DFT results

Formula, Method, Distance to the closest Mg atom at the transition state for the easiest surface hop [Å], "Adatom height at the transition state of the easiest hop, relative to the clean surface's outermost atom [Å]", Magnitude of the Hirshfeld atomic spin population N↑ − N↓ of the adatom at the easiest hop's saddle point [μB]
single Bi adatom on the Mg(0001) surface, r2SCAN+rVV10, 2.84, 2.06, 0.00